FrRaCrF5 (space group I4/mmm) was studied in r²SCAN+U+rVV10, where its maximum atomic magnetic moment μ$_{max}$ equals 2.89 μ_B, its magnetization equals 0.00 T and its E(lowest non-FM order) − E(FM) equals -148 meV per magnetic atom.

Within r²SCAN+U, MnZrV$_2$O$_8$ (space group P2, No. 3) is found to have a maximum atomic magnetic moment μ$_{max}$ of 4.11 μ_B, a magnetization of 0.46 T and an E(lowest non-FM order) − E(FM) of 1 meV per magnetic atom.

Within r²SCAN+U, K$_2$CoBr$_4$ (space group P2$_1$/m, No. 11) is found to have a maximum atomic magnetic moment μ$_{max}$ of 2.60 μ_B, a magnetization of 0.00 T and an E(lowest non-FM order) − E(FM) of -1 meV per magnetic atom.

TiCoBe$_4$ (space group Cmmm, No. 65) was studied in r²SCAN, where its maximum atomic magnetic moment μ$_{max}$ equals 1.09 μ_B, its magnetization equals 0.00 T, its magnitude of the spin polarisation P at the Fermi energy equals 0.0 % and its E(lowest non-FM order) − E(FM) equals -1 meV per magnetic atom.

CuZrCl$_6$ (space group C2, No. 5) was studied in r²SCAN, where its maximum atomic magnetic moment μ$_{max}$ equals 0.58 μ_B, its magnetization equals 0.00 T and its E(lowest non-FM order) − E(FM) equals -1 meV per magnetic atom.

Within HSE06, BaSrCrF$_6$ (space group Pmmm, No. 47) is found to have a maximum atomic magnetic moment μ$_{max}$ of 2.91 μ_B, a magnetization of 0.00 T and an E(lowest non-FM order) − E(FM) of -29 meV per magnetic atom.

Within r²SCAN, Mn$_2$FeZn (space group I$\bar{4}$m2, No. 119) is found to have a maximum atomic magnetic moment μ$_{max}$ of 3.73 μ_B, a magnetization of 0.42 T, a magnitude of the spin polarisation P at the Fermi energy of 64 % and an E(lowest non-FM order) − E(FM) of -67 meV per magnetic atom.

PdReCl$_6$ (space group P$\bar{1}$, No. 2) was studied in r²SCAN+rVV10, where its maximum atomic magnetic moment μ$_{max}$ equals 1.53 μ_B, its magnetization equals 0.00 T and its E(lowest non-FM order) − E(FM) equals -42.5 meV per magnetic atom.